DFT results

Mn2 O7 V2 in C2/m, No. 12, (110) facet, 5.0 Å thick by PBEsol => max. atomic spin moment m$_{s}$ 3.803 μB